[LDA (VWN)] Ni5SbTe2 (I4/mmm), at 4 GPa: density of electronic states g(E) within roughly 0.2 eV on either side of the Fermi level = 0.702 states/eV per atom
[OFR2] Zr3Bi2 (R-3m), on the lattice of Ti3Bi2: density of electronic states g(E) within roughly 0.2 eV on either side of the Fermi level = 0.478 states/eV per atom
[r2SCAN+rVV10] PdNb2S6 (C2/m): density of electronic states g(E) within roughly 0.2 eV on either side of the Fermi level = 0.142 states/eV per atom
[PBEsol] NbRuIrMo (Pmmm): density of electronic states g(E) within roughly 0.2 eV on either side of the Fermi level = 0.997 states/eV per atom, Fermi velocity averaged over the Fermi surface = 5.363 10⁵ m/s, GH = 119.3 GPa, E_Hill = 315.1 GPa, ħω_p (directional average) = 7.933 eV, orientationally averaged ρλ figure of merit = 4.969 10⁻¹⁶ Ω m²
[LDA] FeCuB2 (Imm2): density of electronic states g(E) within roughly 0.2 eV on either side of the Fermi level = 0.454 states/eV per atom, Fermi velocity averaged over the Fermi surface = 3.741 10⁵ m/s
[LDA] T′-lanthanum cuprate: density of electronic states g(E) within roughly 0.2 eV on either side of the Fermi level = 0.133 states/eV per atom
[PBEsol] Mg2Ti2Zr (I4/mmm): density of electronic states g(E) within roughly 0.2 eV on either side of the Fermi level = 0.872 states/eV per atom, GH = 30.96 GPa, E_Hill = 80.64 GPa, stiffness matrix element C11 = 141.2 GPa, stiffness matrix element C12 = 10.12 GPa, stiffness matrix element C13 = 62.53 GPa
[PBEsol] Cd3SnS2Se2 (Cmmm), on the lattice of Pb3SnS2Se2: density of electronic states g(E) within roughly 0.2 eV on either side of the Fermi level = 0.159 states/eV per atom
[r2SCAN+D3(BJ)] 1T-tantalum diselenide, +1% uniaxial strain along [1-100]: density of electronic states g(E) within roughly 0.2 eV on either side of the Fermi level = 0.526 states/eV per atom, Fermi velocity averaged over the Fermi surface = 5.167 10⁵ m/s, strain energy = 0.979 meV/atom, stress along the uniaxial loading direction (positive for tension) = 1.301 GPa
[AM05] WNb (P21/m): density of electronic states g(E) within roughly 0.2 eV on either side of the Fermi level = 0.646 states/eV per atom, Fermi velocity averaged over the Fermi surface = 6.308 10⁵ m/s
[AM05] ScZrGa (I4mm), on the lattice of ScZrAl: density of electronic states g(E) within roughly 0.2 eV on either side of the Fermi level = 0.860 states/eV per atom, Fermi velocity averaged over the Fermi surface = 2.909 10⁵ m/s
[rSCAN] cadmium germanium nitride (CdGeN2) (R-3m): density of electronic states g(E) within roughly 0.2 eV on either side of the Fermi level = 0.142 states/eV per atom